| Crystal | Symmetry | Case | Theory | Formation energy [eV per atom] |
|---|---|---|---|---|
| Zn4PdO5 | P42/mmc | - | DFT (r2SCAN) | -1.40 |
| Sr5Bi2O2 | P4/mmm | - | r²SCAN+rVV10 | -1.97 |
| CsFeO2 | Fd-3m | - | r²SCAN+U | -1.76 |
| AlS | R-3m | - | HSE06+D3 | -0.96 |
| TaNbMoSi6 | C222 | - | DFT (r2SCAN) | -0.46 |
| tetragonal perovskite TiSnO3 | P4mm | - | r²SCAN+U | -2.47 |
| Cd2ZnI6 | P21/c | - | DFT (r2SCAN) | -0.72 |
| IrPd2PtCu4As | Amm2 | - | r²SCAN+rVV10 | -0.09 |
| In5Ta5O4(CN2)F20 | P2 | non-spin-polarized | hybrid DFT (HSE06) | -2.63 |
| Na5Ca3Pd | P-62m | - | DFT (r2SCAN) | -0.13 |
| SrLa3Te4 | Pm-3m | - | DFT-PBEsol | -1.62 |
| IrSbS | Pca21 | - | r²SCAN+rVV10 | -0.60 |